Simulation summary

Calculations on Mg₃Ru₅P₄ in Pm with DFT-r2SCAN yield a CIELAB lightness of 75, a CIE 1976 a* coordinate of 1, a CIE b* of -1 and a CIELAB chroma C* of 2.

With r2SCAN+U shifted to the HSE06 gap, we obtain for MnSbO₄ in Pnc2 a RI (long-wavelength limit) of 2.20, an electronic contribution to the dielectric constant of 4.85, a refractive index n (λ = 589 nm) of 2.47, a birefringence in the long-wavelength limit of 0.170, an optical birefringence at 589 nm of 0.506 and a photon energy at which the direct absorption coefficient reaches 1 μm⁻¹ of 2.19 eV.

Calculations on HoNi₄P₂ in P4₂/mnm with DFT-r2SCAN yield a spectral width of the hyperbolic regime of 0.00 eV and an average interband dielectric loss factor ε″ over the 800–2500 nm band of 40.

With DFT-r2SCAN, we obtain for Ni₂GaSeS₂ in P1 a shear elastic modulus of 29.5 GPa, a Young's modulus E of 77.8 GPa, a Poisson's ratio of 0.32, a volumetric mass density of 4.89 g/cm^3, a hydrostatic bulk modulus of 71.2 GPa and a universal elastic anisotropy index of 1.7.

Calculations on Cu₂CdSnTe₃Se in Cm with r2SCAN+rVV10 yield a linear pressure coefficient of E_g of 20.8 meV/GPa, a calculated band gap volume deformation potential of -1.13 eV, a calculated logarithmic volume derivative of the minimum direct bandgap of -1.79 eV and a hydrostatic bulk modulus of 54.2 GPa.

With r2SCAN+rVV10, we obtain for MnGeS₃ in P2₁/c an effective mass of electrons of 3.20 m_e.

Calculations on Pt₃Cu₂Ag in P-3m1 with DFT-r2SCAN yield a spectral width of the hyperbolic regime of 0.00 eV and an average interband dielectric loss factor ε″ over the 800–2500 nm band of 36.

Calculations on PdPt₈B₅ in C2/m with DFT-r2SCAN yield a Pd 4d orbital occupancy per atom of 9.3, an occupied Pd 4d band centre relative to E_F of -2.50 eV, a Pt 5d orbital occupancy per atom of 8.8, an occupied Pt 5d band centre relative to E_F of -3.99 eV, a B 2p orbital occupancy per atom of 2.5 and an occupied B 2p band centre relative to E_F of -5.27 eV.